Simulation summary

- Ca4Zn2N2BiSb (Pm, no. 6): r2SCAN electron band mass 0.72 m0
- ordered Sr0.5Ca0.5CrO4 (I-4m2, no. 119): r2SCAN electron band mass 1.41 m0
- ordered Si1.5Ge0.5C (Cmc21, no. 36): r2SCAN electron band mass 0.31 m0
- ordered In0.2Ga0.2Al0.6Sb (Imm2, no. 44): PBEsol+D3(BJ) electron band mass 0.05 m0
- BaPbFeNbO6 (F-43m, no. 216): MGGAC (remark: doubtful) electron band mass 0.79 m0
- Li2TlAsSe3S (Cm): HSE06 electron band mass 0.84 m0
- Sb2SnSe5 (P1, no. 1): r2SCAN+D3(BJ) electron band mass 0.74 m0
- ScSeCl (Pmmn, no. 59), free-standing 2D crystal, 2 layers: EV93 electron band mass 1.20 m0
- Ga2SiS (I-42d): HISS electron band mass 0.43 m0
- ordered Zn0.5Cd0.5SnSCl2 (C2/m, no. 12): r2SCAN+rVV10 electron band mass 0.70 m0
- Rb4Zn2PbSn intermetallic (Amm2, no. 38): vdW-DF3-opt1 electron band mass 0.23 m0
- CuAgZnBr4 (P222): HLE17 electron band mass 0.38 m0
- Ba2SnTeS6 (Pmn21, no. 31): mBEEF electron band mass 0.61 m0
- Ga2AlP2Sb (Imm2): MVS electron band mass 0.35 m0
- AlPTe2Se2 (P1, no. 1): LDA (remark: doubtful: it relaxed to a cell whose proportions differ from the given one's by over 8%) electron band mass 0.54 m0
- ordered In0.2Ga0.8As0.2Sb0.8 (Imm2, no. 44): r2SCAN electron band mass 0.02 m0
- ScInSnF6 (scandium indium tin fluoride) (P3, no. 143): r2SCAN+rVV10 (remark: doubtful) electron band mass 0.89 m0
- Sc2Se2Te (Immm, no. 71): r2SCAN electron band mass 0.59 m0
- MgAl2Se4 (magnesium aluminum selenide) (R-3m, no. 166): r2SCAN+D4 electron band mass 0.21 m0
- CsKCa2Sb2 (P4mm): vdW-DF2 electron band mass 0.21 m0
- ordered Mg0.6Cd0.2Zn0.2S0.6Se0.4 (Cm, no. 8): r2SCAN electron band mass 0.22 m0
- Zn7S3Te4 (Imm2, no. 44): PBEsol electron band mass 0.11 m0
- Cs3InBr4 (cesium indium bromide) (I4/mmm, no. 139): PBEsol electron band mass 0.62 m0
- BaTiV2O8 (barium titanium vanadium oxide) (P-3m1, no. 164): PBEsol electron band mass 1.03 m0
- Zn4SbPN6 (Cm): MS-B86bl electron band mass 0.19 m0
- AgInP2Se6 (P-31c), sheet, 2 layers: rVV10 electron band mass 0.16 m0
- Mg2NH (Fd-3m): LDA (VWN) electron band mass 0.39 m0
- Ga2TeS (P63mc): rVV10 electron band mass 0.22 m0
- As4O2SeS3 (Cm): r2SCAN+rVV10 electron band mass 0.50 m0
- Ge3As2P (C2/m, no. 12), free-standing 2D crystal, 2 layers: rVV10 electron band mass 0.19 m0
- aurous iodide (C2/m, no. 12), free-standing 2D crystal, 4 layers: MS0 electron band mass 1.08 m0
- Sn4PtS5Se5 (Cm, no. 8), free-standing 2D crystal, 2 layers: rev-vdW-DF2 electron band mass 0.42 m0